formula & symmetry & case & functional & energy relative to the P4/mmm ordering with 8% unlike pairs [meV/atom] \\
\hline
MnCo3Al2Ga2 & No. 123 & P4/mmm site ordering, fraction of unlike pairs = 17% & MACE-MPA-0 (machine-learned potential) & -11.87 \\